Calculated properties

Crystal; Symmetry; Theory; Theoretical least direct gap [eV]
Ce1 Li3 Sb2; No. 164; HSE06; 0.91